Calculated properties

atomic nitrogen (one atom) on free-standing pristine ML 1H-MoS2, as landed by r2SCAN+rVV10 -> harmonic frequency of the adsorbate's highest mode (frozen substrate) 836 cm⁻¹, 2nd highest harmonic normal-mode frequency of the guest with all host atoms fixed 185 cm⁻¹
single F atom on a pristine freestanding h-BN monolayer, at the TS for diffusion through the layer by r2SCAN+rVV10 (remark: bonds of the sheet break open) -> harmonic frequency of the adsorbate's highest mode (frozen substrate) 947 cm⁻¹, 2nd highest harmonic normal-mode frequency of the guest with all host atoms fixed 419 cm⁻¹, harmonic wavenumber of the guest with the sheet held still (3rd highest mode, negative if imaginary) -232 cm-1